Calculated properties

According to PBEsol, PbSi3C2Ge2 (Cm) (remark: doubtful) has an average Pb-site bond length (first coordination sphere) of 2.585 angstrom.
At the PBEsol level, ordered PbS<sub>0.5</sub>Te<sub>0.5</sub> (Pm) shows an average Pb-site bond length (first coordination sphere) of 2.830 angstrom.